* La8NbV7O32 in No. 1, (111) facet: r2SCAN surface energy 0.55 J/m²
* Cs3Bi2Cl6F3 in No. 164, (10-11) facet: r2SCAN surface energy 0.13 J/m²
* Ag2ZnSiO4 in Pc, (10-1) surface: r2SCAN surface energy 0.83 J/m²
* RuGa2 in No. 70, (311) facet: r2SCAN surface energy 1.68 J/m²